Compound & Space group & System & Theory & Remark & Result \\
\hline
Sc5AsTe4 & Immm & - & SCAN+rVV10 & - & electronic DOS in a window of about ±0.2 eV centered on the Fermi energy 0.677 states/eV per atom \\
yttrium germanide YGe3 & I4/mmm & using the YSi3 cell parameters & TM & doubtful & electronic DOS in a window of about ±0.4 eV centered on the Fermi energy 0.393 states/eV per atom \\
Gd2Co2B3C & P1 & at 3 GPa & HSEsol & - & magnetization M 2.0 μB per atom \\
magnesium silver aluminum selenide MgAgAlSe3 & Cc & - & BEEF-vdW & doubtful & hole effective mass (harmonic mean over directions) 0.736 m_e \\